Calculated properties

| Compound | Case | Functional | Remark | ⁶⁷Zn NMR quadrupolar coupling parameter C_Q [MHz] | Asymmetry parameter η of the electric field gradient tensor |
|---|---|---|---|---|---|
| glassy InGaZnO4 | Zn atom (bonded to 4 O; 2.50 Å from the defect) at interstitial H (charge +1; as a hydroxyl; nearest metals Zn at 2.5 Å, Ga at 2.5 Å, In at 2.6 Å, Zn at 2.6 Å and In at 2.9 Å) | DFT (r2SCAN) | such values missed their lab check; a learned potential made the glass; includes a lasting rearrangement of the glass | 21.1 | 0.84 |